1. Na2Pd3O4 [Immm], V_Na (q = 0), 36-atom supercell: HSE06 hybrid DFT calculated E_gap (HOMO-LUMO) 0.000 eV
2. In3Ga5Se6S2 [Pm]: rVV10 calculated E_gap (HOMO-LUMO) 0.184 eV
3. ScGeSb3Te7 [P3m1], Ge_Te (q = 0) (site 2 of 7), 36-atom supercell: HSE06 hybrid DFT calculated E_gap (HOMO-LUMO) 0.000 eV, total magnetic moment per cell 0.000 μ_B, largest local magnetic moment (spin contribution) 0.000 μ_B
4. Ge5Se2Te3 [Cm], neutral Ge vacancy (site 5 of 5), 30-atom cell: HSE06 hybrid DFT calculated E_gap (HOMO-LUMO) 0.000 eV